Calculated properties

the aqueous cleavage of the Ge-O bond of GeH2(SiH3)-OH (a cluster model of SiGe) by F⁻, 3 further explicit waters, etchant at 1 mol/L, associative path | ωB97M-V/C-PCM//B3LYP-D4 (remark: this method missed its lab check) | Gibbs energy change ΔG for forming the prereaction complex from the separated reactants at 25 °C 26.8 kJ mol⁻¹ | free-energy difference at 25 °C (first intermediate, an adduct, minus separated reactants) 35.5 kJ mol⁻¹ | relative Gibbs energy of TS2 (hydrogen transfer, 25 °C, separated reactants as zero) 61.1 kJ mol⁻¹ | Gibbs free energy of the second intermediate (adduct) relative to the separated reactants at 25 °C 62.7 kJ mol⁻¹ | Gibbs energy ΔG of the post-reactive complex relative to the reactants at infinite separation (25 °C) 36.1 kJ mol⁻¹